Computed values

MACE-MPA-0 (machine-learned potential) gives tetragonal Ga$_{2}$S$_{2}$Te (I4$_{1}$md) a formation energy of -0.59 eV/atom. DFT (PBE) gives monoclinic Cs$_{2}$ClBr (C2/m) a shortest Br–neighbor distance in the first coordination shell of 3.635 Å and a largest Br–ligand distance in the first coordination shell of 3.675 Å. PBE0 gives monoclinic TiSi$_{2}$O$_{6}$ (C2) (under biaxial strain of -1.6% in the (001) plane) a calculated minimum direct energy gap of 6.941 eV. DFT (PBEsol) predicts that hexagonal Ce$_{3}$TaO$_{6}$Cl$_{3}$ (P6$_{3}$/m) (under biaxial strain of +2.4% in the (0001) plane) has a net spin moment of 0.15 μB per atom.